Simulation summary

Task: estimate the PBEsol result for B2 ZnAu [Pm-3m].
Answer: density of electronic states g(E) within roughly 0.2 eV on either side of the Fermi level 0.233 states/eV per atom

Q: What does PBE give for PbSiGe2 [P-4m2]?
A: The density of electronic states g(E) within roughly 0.2 eV on either side of the Fermi level is 0.100 states/eV per atom, the Hill shear modulus is 29.83 GPa, the E_Hill is 74.52 GPa, the stiffness matrix element C11 is 92.85 GPa, the stiffness matrix element C12 is 23.37 GPa and the stiffness matrix element C13 is 33.63 GPa.

Q: What does r2SCAN+rVV10 give for L12 PdFe3?
A: The density of electronic states g(E) within roughly 0.2 eV on either side of the Fermi level is 0.956 states/eV per atom, the spin polarization near EF is -74.33 % and the highest spin moment of any atom is 2.957 μB.

Q: What does PBE give for CoAg2Al3 [P3m1] (-2% uniaxial strain along [1-100])?
A: The density of electronic states g(E) within roughly 0.2 eV on either side of the Fermi level is 0.516 states/eV per atom, the spin polarization near EF is -17.83 %, the highest spin moment of any atom is 0.536 μB, the strain energy per atom is 1.428 meV per atom and the longitudinal stress in uniaxial tension (+) or compression (−) is -1.591 GPa.

Task: estimate the vdW-DF2 result for AuNiMn2 [P4/mmm].
Answer: density of electronic states g(E) within roughly 0.2 eV on either side of the Fermi level 0.692 states/eV per atom, mean carrier speed at the Fermi energy 4.156 10⁵ m/s, spin polarization near EF -54.32 % and highest spin moment of any atom 3.703 μB

Task: estimate the r2SCAN result for NbTi2N3 [I4/mmm].
Answer: density of electronic states g(E) within roughly 0.2 eV on either side of the Fermi level 0.411 states/eV per atom

Task: estimate the r2SCAN+SOC result for YRu2P2 [I4/mmm] (-2% uniaxial strain along [001]).
Answer: density of electronic states g(E) within roughly 0.2 eV on either side of the Fermi level 0.344 states/eV per atom, strain energy per atom 4.302 meV per atom and longitudinal stress in uniaxial tension (+) or compression (−) -4.590 GPa

Task: estimate the PBEsol result for fluorite-type Al2Au (on the lattice of AuGa2).
Answer: density of electronic states g(E) within roughly 0.2 eV on either side of the Fermi level 0.310 states/eV per atom, mean carrier speed at the Fermi energy 10.94 10⁵ m/s, Hill shear modulus 39.49 GPa, E_Hill 103.7 GPa, stiffness matrix element C11 129.2 GPa and stiffness matrix element C12 73.95 GPa

Q: What does PBEsol+SOC give for Fe2BaP2 [I4/mmm] (at 10 GPa)?
A: The density of electronic states g(E) within roughly 0.2 eV on either side of the Fermi level is 0.471 states/eV per atom.

Task: estimate the PBE+D3(BJ) result for 1T-VTe2 [P-3m1].
Answer: density of electronic states g(E) within roughly 0.2 eV on either side of the Fermi level 0.672 states/eV per atom, mean carrier speed at the Fermi energy 3.205 10⁵ m/s, spin polarization near EF 3.34 %, highest spin moment of any atom 0.759 μB, Drude ħω_p (rms average over x, y and z) 3.075 eV and Drude ħω_p (ab-plane component) 3.494 eV

Task: estimate the RPBE result for ordered Ta0.5Nb0.5C [Imm2].
Answer: density of electronic states g(E) within roughly 0.2 eV on either side of the Fermi level 0.857 states/eV per atom and mean carrier speed at the Fermi energy 3.068 10⁵ m/s

Task: estimate the r2SCAN result for SbBN2 [R3m] (on the lattice of AlBN2).
Answer: density of electronic states g(E) within roughly 0.2 eV on either side of the Fermi level 0.105 states/eV per atom